compound, symmetry, theory, remark, formation energy [eV/atom]
tetragonal MoGeSi, "I4mm, tetragonal", MACE-MPA-0 (machine-learned potential), -, -0.3
KCaP, P-62m, SCAN, doubtful: it includes the strain energy of another functional's geometry, -0.6
monoclinic ordered Hg₀.₇₅Zn₀.₂₅S₀.₇₅Te₀.₂₅, "Pm, monoclinic", r2SCAN, -, -0.4
hexagonal ordered Hf₀.₅Zr₀.₅N, "P6₃/mmc, hexagonal", HSE06, doubtful: it includes the strain energy of another functional's geometry, -1.9